First-principles data

Formula; Space group; Case; Method; Remark; Result
cubic Cs2TlRhCl6 (cesium thallium rhodium chloride); No. 225; Te_Cl, 1 of 24 replaced; DFT (r2SCAN); -; "lattice parameter a 10.76 Å; mean separation between the doped site and its nearest neighbour (NN) 2.532 Å; ΔV_atom/V_atom 1.682 %"
Mn5Si3; P63/mcm; Sb substituting for Si, 16.7% Sb; optB88-vdW; -; "average DOS within approximately ±0.4 eV of the Fermi level 0.876 states/eV per atom; spin polarization P close to the Fermi level 0.99 %; total spin magnetic moment of the cell 21 μB; largest local magnetic moment (spin contribution) 3.112 μB"
Ca2MnSnSe4; P2/m; -; DFT (r2SCAN); -; largest local magnetic moment (spin contribution) 4.642 μB
Ta3MoGa2C2; P3m1; (11-20) surface, 7.7 Å film; DFT-PBEsol; -; average DOS within approximately ±0.2 eV of the Fermi level 0.648 states/eV per atom
KMgH9C2O10; P-1; neutral Li interstitial, 46-atom cell; DD-RSH-CAM; doubtful; calculated largest energy gap near the Fermi level 5.418 eV
orthorhombic PbSnS2 (lead tin sulfide); No. 59; (010) facet, 8.8 Å thick film; PET-OMAD-S (machine-learned potential); -; surface energy σ 0.29 J/m^2
stannite SnHgCu2Te4; -; Ti_Hg, 1 of 4 replaced; PBEsol+DMFT; -; "largest local d moment surviving at long times in the paramagnet 1.622 μB; instantaneous d-shell moment (maximum over sites) 2.120 μB"
rhombohedral Sc-Pt-Ag-Zn compound Sc4Pt2AgZn; No. 166; -; HISS; -; calculated band-gap energy 0.00 eV
monoclinic HfZr5TiN7 (hafnium zirconium titanium nitride); No. 8; Cl_N (site 2 of 7), 1 of 21 replaced; v2-sregTM; -; average DOS within approximately ±0.4 eV of the Fermi level 0.359 states/eV per atom
tetragonal Ba-Au compound Ba2Au; No. 139; Ba_i^×, Ba-rich case, periodic cell with 27 atoms; DFT (r2SCAN); -; formation enthalpy 2.16 eV
trigonal MgLaNi2P2 (magnesium lanthanum nickel phosphide); No. 164; (11-20) facet, 4.0 Å thick film; DFT-PBEsol; -; surface energy σ 1.21 J/m^2
Pt-Ni-Ag compound Pt2NiAg; -; (11-20) thin film, thickness ~8 Å, Zn replacing the outermost Ag atoms; HSE12; -; calculated band-gap energy 0.00 eV
tetragonal HfNi2Si2 (hafnium nickel silicide); No. 139; Mn_Ni, 1 of 10 replaced; DFT (LDA); -; average DOS within approximately ±0.4 eV of the Fermi level 0.561 states/eV per atom
tetragonal BaTiNiAs2 (barium titanium nickel arsenide); No. 119; (100) facet, 12.0 Å thick film; DFT-PBEsol; doubtful; surface energy σ 1.25 J/m^2
cubic Co3Si (cobalt silicide); No. 225; -; DFT-PBEsol; -; lattice parameter a 5.507 Å
monoclinic Pd-Cu-Ag compound Pd2Cu4Ag; No. 8; -; PET-OMat-S (machine-learned potential); -; "transverse elastic wave velocity in the polycrystal 1.992 km s⁻¹; Debye temperature ΘD from the average sound velocity 279.3 K"
trigonal Pt-Ni-Cu-Al compound PtNiCu2Al6; No. 156; -; MS1; -; average DOS within approximately ±0.4 eV of the Fermi level 0.201 states/eV per atom
tetragonal Zr-Rh-Cu compound ZrRh2Cu; No. 123; V_Zr^×, 32-atom supercell, elemental reference states; SOGGA; doubtful: it includes the strain energy of another functional's geometry; formation enthalpy 5.85 eV
orthorhombic Mn (manganese); No. 63; (010) facet, 13.7 Å thick film; MEAM (force field); -; surface energy σ 1.48 J/m^2
monoclinic HfGe2SiO8; No. 12; Sn_Ge, 1 of 4 replaced; hybrid DFT (HSE06); -; "calculated largest energy gap near the Fermi level 4.261 eV; calculated ε(lowest unoccupied) − ε(highest occupied) 4.261 eV"
monoclinic MgBaB2O5; No. 5; La_Ba, 1 of 6 replaced; DFT (r2SCAN); -; substitution energy 1.56 eV
tetragonal AgRb5O2Te; No. 123; Pb_Ag, 1 of 4 replaced; DD-PBE0; -; "calculated largest energy gap near the Fermi level 2.107 eV; calculated ε(lowest unoccupied) − ε(highest occupied) 2.107 eV; total spin magnetic moment of the cell 1 μB; largest local magnetic moment (spin contribution) 0.058 μB"
ZrMoN2; R-3; -; DFT (LDA); -; average DOS within approximately ±0.4 eV of the Fermi level 0.325 states/eV per atom
tetragonal Mn-Co-Pt compound Mn3Co4Pt; No. 99; -; DFT (r2SCAN); -; "average DOS within approximately ±0.4 eV of the Fermi level 0.855 states/eV per atom; spin polarization P close to the Fermi level -13.34 %; largest local magnetic moment (spin contribution) 3.278 μB"